Computed values

- HfAu4 [I4/m]: MACE-MPA-0 (machine-learned potential) C44 43.36 GPa, isotropic Poisson ratio (VRH) 0.397, speed of sound (longitudinal, polycrystalline) 3.364 km s⁻¹, transverse wave speed cT in a polycrystalline solid 1.389 km s⁻¹, Debye temperature from elastic wave velocities 178.0 K